Simulation summary

With GGA-PBEsol, we obtain for rhombohedral GeCd2Zn3O6 (space group R3) a hole eff. mass (directional harmonic avg.) of 0.698 m₀. Calculations on wurtzite CdTe (space group P63mc) with HSE yield a lowest optical-branch frequency at the BZ center (negative for an imaginary mode) of 30.33 cm^-1.